We ran GGA-PBEsol on As2CuIn3S2 [#115] (in the CuIn3P2S2 lattice) and found that its lowest Γ-point phonon frequency excluding acoustic modes (imaginary reported as negative) is 30.84 cm⁻¹.